- CoO8Cl2, sheet: HSE06 hybrid DFT calculated largest energy gap near the Fermi level 4.917 eV, calculated occupied-unoccupied gap 4.917 eV, highest spin magnetic moment among all atomic sites 2.723 μB
- Co4Fe (I4/m), (101) facet, 7.6-Å-thick slab: WC density of electronic states g(E) within roughly 0.2 eV on either side of the Fermi level 1.375 states/eV per atom, near-EF spin polarization -76.88 %, highest spin magnetic moment among all atomic sites 2.886 μB
- PbCuAsS3 (Pmn21), neutral As on the S site (As_S) (site 4 of 4), 24-atom supercell: HSE06 hybrid DFT calculated largest energy gap near the Fermi level 0.833 eV, calculated occupied-unoccupied gap 0.477 eV, total magnetization of the cell 1 μB, highest spin magnetic moment among all atomic sites 0.257 μB; vs experimental value: undoped PbCuAsS3 (orthorhombic, Pmn21): band gap 1.31 eV
- wurtz-stannite ZnCu2SiS4, substitutional Ga impurity at the Si site (Ga_Si), substitution level 1/4: r2SCAN meta-GGA substitution energy 0.14 eV
- Ga7Ca2Ge (P-4m2), neutral vacant Ca site (Va_Ca), 30-atom supercell: HSE03 density of electronic states g(E) within roughly 0.4 eV on either side of the Fermi level 0.220 states/eV per atom
- IrRuTaMg (F-43m), (110) facet, 6.6-Å-thick slab: r2SCAN meta-GGA γ_surf 2.55 J m⁻²
- MnV4PtC2 (Immm): HSE06 hybrid DFT V/N 10.9 Å³/atom
- Pb2Cs2IBr5 (Cm): GGA-PBEsol electron band mass 0.59 m_e
- ZrTi2Al5 (C2/m), neutral Zr vacancy, 32-atom cell: GGA-PBEsol (remark: doubtful: it relaxed to a cell whose proportions differ from the given one's by over 8%) density of electronic states g(E) within roughly 0.4 eV on either side of the Fermi level 0.559 states/eV per atom
- Al4GaInAs6 (Cm): r2SCAN-L electron band mass 0.11 m_e
- TaMoN (P4/nmm), (110) surface, 6.5 Å film: HSE12s work function 3.79 eV
- SnS2, substitutional Sb impurity at the S site (Sb_S) in a sheet, substitution level 1/24: HSEsol calculated largest energy gap near the Fermi level 0.917 eV, calculated occupied-unoccupied gap 0.475 eV, total magnetization of the cell 1 μB, highest spin magnetic moment among all atomic sites 0.234 μB